First-principles data

Ni₂TiHfSi₂ (R3m, rhombohedral), (11-20) slab, 4.0 Å thin film
functional: HSE06
calculated band gap: 0.7 eV

Pb₂Pd (I4/mcm, tetragonal), (100) slab, 17.2 Å thin film
functional: HSE06
calculated band gap: 0.0 eV
expt.: bulk Pb2Pd (C16, I4/mcm): band gap = 0 eV (a metal, no gap)

SnSi₃C (Imm2, orthorhombic), (010) slab, 5.6 Å thin film
functional: HSE06
calculated band gap: 0.0 eV

Ru2CoCuAl4 (P4mm)
functional: r2SCAN
calculated band gap: 0.0 eV